Computed values

Compound & Space group & Method & Remark & Enthalpy of formation [eV per atom] \\
\hline
Ba$_{2}$AlTaO$_{6}$ (barium aluminum tantalum oxide) & P4/mmm, No. 123 & PBEsol & doubtful: it includes the strain energy of another functional's geometry & -3.02 \\
CaMgTi2P4 & P4/mmm & PBEsol & doubtful: it includes the strain energy of another functional's geometry & -0.79 \\
In$_{3}$PAsBi & Pm, No. 6 & PBE & - & -0.09 \\
NiCo$_{2}$Te$_{4}$ (nickel cobalt telluride) & Fd$\bar{3}$m, No. 227 & MS2 & doubtful: it includes the strain energy of another functional's geometry & -0.33 \\